MnGaRhO6 (P42nm)
functional: r²SCAN+U
Bader partial charge averaged over Mn sites: 2.06 e
Bader partial charge averaged over Ga sites: 2.05 e
Bader partial charge averaged over Rh sites: 1.87 e
Bader partial charge averaged over O sites: -1.00 e

sodium triniobate (NaNb3O8) (Pmmn)
functional: r²SCAN
Bader partial charge averaged over Na sites: 0.91 e
Bader partial charge averaged over Nb sites: 2.83 e
Bader partial charge averaged over O sites: -1.17 e